[r2SCAN meta-GGA] amorphous multicomponent oxide with In, Ga and Zn cations in a mole ratio of 1:4:1, O atom (bonded to 3 Ga; to 3 Ga and 1 Zn without the defect; 3.07 Å from the defect) at an O vacancy (charge +2; the missing O was bonded to 1 In, 1 Ga and 1 Zn; nearest metals Ga at 2.0 Å, Zn at 2.3 Å, In at 2.8 Å, Ga at 3.1 Å and Zn at 3.1 Å) (remark: not checked against measurements; a learned potential made the glass; includes a lasting rearrangement of the glass; without the cell's charged background, about 0.2 eV higher per unit of positive charge; with the core hole its sign may differ): initial-state O 1s core-level binding energy shift relative to the O average in the defect-free film = 0.08 eV, O 1s binding energy shift in the initial-state approximation, relative to the same atom without the defect = 0.24 eV
[r2SCAN meta-GGA] a-GaZnO (Ga:Zn = 1:2), O atom (bonded to 1 Ga and 3 Zn; 2.84 Å from the defect) at an O vacancy holding one H (charge -1; as H on metal; the missing O was bonded to 1 Ga and 3 Zn; nearest metals Zn at 1.8 Å, Zn at 1.9 Å, Zn at 1.9 Å, Ga at 2.3 Å and Zn at 3.2 Å) (remark: not checked against measurements; a learned potential made the glass; metals trap two of the electrons, and in HSE06 such forms are almost never as stable as charge +1; without the cell's charged background, about 0.2 eV higher per unit of positive charge; with the core hole its sign may differ): initial-state O 1s core-level binding energy shift relative to the O average in the defect-free film = -0.09 eV, O 1s binding energy shift in the initial-state approximation, relative to the same atom without the defect = -0.10 eV
[r2SCAN meta-GGA] a-GaZnO (Ga:Zn = 1:5), O atom (bonded to 1 Ga and 2 Zn; to 1 Ga and 3 Zn without the defect; 3.67 Å from the defect) at interstitial H (charge +1; as a hydroxyl; nearest metals Zn at 2.4 Å, Zn at 2.4 Å, Zn at 2.5 Å, Zn at 2.6 Å and Zn at 2.8 Å) (remark: not checked against measurements; a learned potential made the glass; includes a lasting rearrangement of the glass; without the cell's charged background, about 0.2 eV higher per unit of positive charge; with the core hole its sign may differ): initial-state O 1s core-level binding energy shift relative to the O average in the defect-free film = -0.43 eV, O 1s binding energy shift in the initial-state approximation, relative to the same atom without the defect = -0.22 eV
[r2SCAN meta-GGA] a-InZnO (In:Zn = 1:2), O atom (bonded to 1 In and 3 Zn; 3.77 Å from the defect) at an O vacancy (charge 0; the missing O was bonded to 2 In and 2 Zn; nearest metals In at 1.8 Å, Zn at 1.8 Å, Zn at 2.5 Å, In at 2.7 Å and Zn at 3.1 Å) (remark: not checked against measurements; a learned potential made the glass; with the core hole its sign may differ): initial-state O 1s core-level binding energy shift relative to the O average in the defect-free film = 0.29 eV, O 1s binding energy shift in the initial-state approximation, relative to the same atom without the defect = 0.04 eV